First-principles data

Calculations on the (110) surface of MoPtPdNi (P4mm) (5.7 Å film) with DFT-PBEsol yield a work function φ of 5.01 eV. Calculations on the (010) surface of Hf3Pt2PdZnIn2 (Amm2) (19.3 Å film) with DFT-HSE06 yield a work function φ of 4.32 eV.